Simulation summary

With DFT (r2SCAN), we obtain for a (110)-oriented B1 ZrC surface (6.6 Å thick) a mean density of states in a window of roughly ±0.2 eV centred on EF of 0.167 states/eV per atom.
Calculations on a (112̄0)-oriented ZrNbC₂ surface (R3̄m, #166) (6.4 Å thick) with DFT-PBE yield a mean density of states in a window of roughly ±0.2 eV centred on EF of 0.430 states/eV per atom.
With DFT-PBE, we obtain for the (100) surface of ZrTiGe2Si2 (C2) (4.4 Å film) a mean density of states in a window of roughly ±0.2 eV centred on EF of 0.590 states/eV per atom.
Calculations on Si₂CGe (Pmn2₁, #31) with vdW-DF-C09 yield a mean density of states in a window of roughly ±0.2 eV centred on EF of 0.033 states/eV per atom.
Calculations on the (001) surface of Fe2TiO5 (Cmcm) (15.2 Å film) with DFT-PBE (remark: not the ground state; doubtful) yield a mean density of states in a window of roughly ±0.2 eV centred on EF of 0.255 states/eV per atom and a spin polarisation near the Fermi level of -0.14 %.
With DFT-PBEsol, we obtain for a film with its surfaces parallel to the (001) planes of TiNiSi₂ (thickness ≈ 10 Å, indices referred to the ordered cell, Ta substituted for the outermost Ti) a mean density of states in a window of roughly ±0.2 eV centred on EF of 0.638 states/eV per atom.
Calculations on ordered Ta₀.₅Nb₀.₅C (P4/mmm, #123) with r²SCAN+D3(BJ) yield a mean density of states in a window of roughly ±0.2 eV centred on EF of 0.322 states/eV per atom, a Fermi velocity averaged over the Fermi surface of 9.060 10⁵ m/s, a Voigt–Reuss–Hill shear modulus of 246.2 GPa, an isotropic Young's modulus in the Voigt–Reuss–Hill (VRH) scheme of 592.7 GPa, a C11 of 642.2 GPa and a C12 of 237.7 GPa.
With DFT-PBE, we obtain for the (100) surface of VCoAg (Imm2) (6.0 Å film) (remark: doubtful) a mean density of states in a window of roughly ±0.2 eV centred on EF of 1.526 states/eV per atom.
With DFT-PBE, we obtain for a film with its surfaces parallel to the (101̄0) planes of Pd (thickness ≈ 9 Å) a mean density of states in a window of roughly ±0.2 eV centred on EF of 1.654 states/eV per atom.
Calculations on TiTaAl₄ (Amm2, #38) with r²SCAN+SOC yield a mean density of states in a window of roughly ±0.2 eV centred on EF of 0.392 states/eV per atom.
Calculations on a (101̄0)-oriented Nb₂AlC MAX phase surface (5.4 Å thick) with DFT (r2SCAN) (remark: doubtful) yield a mean density of states in a window of roughly ±0.2 eV centred on EF of 0.479 states/eV per atom.
With DFT-PBEsol, we obtain for Co₂NiSi₆ (I4/mmm, #139) a mean density of states in a window of roughly ±0.2 eV centred on EF of 0.258 states/eV per atom.
Calculations on InSbTe3 (R3m) with PBE+D3(BJ) (remark: doubtful) yield a mean density of states in a window of roughly ±0.2 eV centred on EF of 0.176 states/eV per atom.
With DFT (LDA), we obtain for a 2D form of 1T-TiTe₂ (P3̄m1, #164) (2 ML) a mean density of states in a window of roughly ±0.2 eV centred on EF of 0.466 states/eV per atom.
Calculations on FeCoSi₄ (R3̄m, #166) with DFT-PBEsol yield a mean density of states in a window of roughly ±0.2 eV centred on EF of 0.581 states/eV per atom.
With DFT-PBE, we obtain for a (111)-oriented Cu3Au-type PtCu₃ surface (8.6 Å thick) (remark: doubtful) a mean density of states in a window of roughly ±0.2 eV centred on EF of 0.366 states/eV per atom.